We ran OFR2 on a neutral Ba vacancy (next to 10 Ga and 2 Sn) in Ba2Ga3Sn [Pmm2] (24-atom cell, from the pure elements) (remark: doubtful: it includes the strain energy of another functional's geometry) and found that its formation energy E_f is 3.08 eV.
When the (100) surface of Ag4Zn3 [I4/mmm] (7.6 Å film) is calculated with HISS, the D(E) averaged from about 0.2 eV below to about 0.2 eV above EF is 0.279 states/eV per atom.